Simulation summary

an As DB with three Ga back bonds near the HfO2/(110) GaAs interface (GaAs side of interface 2, the lower (110) face of GaAs against HfO2, 1.1 Å in) was studied in TASK (remark: one site in one model; the same calculation in HSE06 failed its lab check on Si and SiC), where its effective correlation energy U (charge 0) equals 0.89 eV.
Within DFT-LDA, TiO2 in the rutile structure with Si occupying 1 of the Ti sites in 8 formula units (C2/m phase in a (110) film, misfit strain um = 0%, referred to ideal rutile axes a ≤ b) (remark: not checked against measurements; for one orientation of the dopants) is found to have a lattice constant a of 4.506 Å, a lattice constant b of 4.506 Å, a lattice constant c of 2.895 Å, a volume per formula unit of 29.39 Å³ and a largest deviation of a cell angle from 90° of 0.1 degrees.
Within transition-state theory on rev-vdW-DF2//r2SCAN+rVV10, the reaction Ru(EtCp)2 → C14H17Ru* + H* (by C-H scission; Ru(EtCp)2 = bis(ethylcyclopentadienyl)ruthenium) at a full inhibitor layer of HCOOH (bound by HCOOH → CHO2* + ½ H2; 7.6 per nm²) on clean (0001) surface of ruthenium (1.57 nm² supercell, gas pressure 10 Pa) (remark: not checked against measurements; from a constrained structure, not a true saddle; the final products' energy is unknown; with estimated vibrations) is found to have a log10 of the net rate per site in s⁻¹, ignoring competing reactions (150 °C) of -30.1, a log10 of the net rate per site in s⁻¹, ignoring competing reactions (250 °C) of -24.7 and a log10 of the net rate per site in s⁻¹, ignoring competing reactions (350 °C) of -20.9.
Within r2SCAN + T-matrix and Boltzmann transport, a hydrogen atom occupying an arsenic lattice site (H_As) in zincblende AsGa in F-43m (neutral charge state, relaxed off-site H, interstitial-vacancy-like configuration) (remark: this method missed its lab check; rough, as an atom is too loosely held to be harmonic) is found to have a threshold defect concentration (lowering the lattice thermal conductivity at 300 K by 10%) of 1.8e+18 cm⁻³ and a threshold defect concentration (lowering the lattice thermal conductivity at 300 K by 50%) of 2.9e+19 cm⁻³.
Within rev-vdW-DF2, H adatom on Rh(111) precovered with 6.0 Cl atoms per nm² (lateral cell area: 1.01 nm²) is found to have a net Bader charge on the adsorbate of -0.13 e, a work function change on adsorption of 0.00 eV and a highest harmonic wavenumber of the adsorbate of 1181 cm-1.
FC6H4NH2 adsorbed on bare W(110) (1.13 nm² cell) was studied in rev-vdW-DF2//r2SCAN+rVV10 (remark: this method missed its lab check on desorption), where its molecular adsorption energy (negative if bound) equals -3.06 eV.
an atomic O adlayer on Si-terminated hexagonal MoSi2(10-11) (lateral cell area: 1.07 nm²) was studied in r2SCAN+rVV10//rev-vdW-DF2 (remark: not checked against measurements; the surface itself rearranges; may be far too high, as forms that rebuild the surface were set aside), where its mean formation energy per adsorbate (23.4 per nm², against O2(g)) equals -3.73 eV.
Within HSE06 at r2SCAN's lattice, a pair made of an oxygen atom occupying a nitrogen lattice site and hydrogen in an interstitial position (O_N–H_i) in wurtzite GaN (charge 0, Cs symmetry, local vibrational mode: the highest of 4) is found to have a harmonic wavenumber of 1791 cm-1.
Cl trapped at a vacancy of Zr in ZrN in Fm-3m was studied in r²SCAN (remark: not checked against measurements; the small cell strains the interstitial, raising its energy), where its log10 of the vacancies per host atom needed to trap half of the Cl (100 °C) equals -46.8, its log10 of the vacancies per host atom needed to trap half of the Cl (400 °C) equals -26.1 and its log10 of the vacancies per host atom needed to trap half of the Cl (800 °C) equals -16.6.
gaseous RuBr2(CO)2 (name: dibromodicarbonylruthenium) was studied in ωB97M-V//ωB97X-D3(BJ), where its Br 4p share of the orbital emptied by vertical ionization equals 63 %, its Ru 4d share of the orbital emptied by vertical ionization equals 33 % and its root-mean-square radius of the orbital emptied by vertical ionization equals 2.3 Å.
Within r²SCAN, an In atom (with a share of the trapped electrons; neighbours O at 2.13, 2.23, 2.38 and 2.46 Å; nearest metal Ga at 3.14 Å; 3.99 Å from the defect) at interstitial H (charge -1; as a hydroxyl; nearest metals Zn at 2.4 Å, Ga at 2.5 Å, In at 2.6 Å, In at 2.7 Å and Zn at 3.0 Å) in a-InGaZnO4 (cooling rate 3 K/ps) (remark: a learned potential made the glass; it may ionize in a larger cell; metals trap two of the electrons, and in HSE06 such forms are almost never as stable as charge +1; includes a lasting rearrangement of the glass) is found to have a gain of s electrons in the atom's sphere (relative to the same atom without the defect) of 0.26.
A vacant carbon site (Va_C) in 4H-CSi in P6_3mc (energetically preferred configuration in each charge state) was studied in r²SCAN (remark: not checked against measurements), where its transition level above valence band (+2/+1) equals 1.25 eV, its pressure coefficient of the transition level's height above the valence band (+2/+1) equals -6 meV/GPa and its pressure coefficient of the transition level's depth below the conduction band (+2/+1) equals 8 meV/GPa.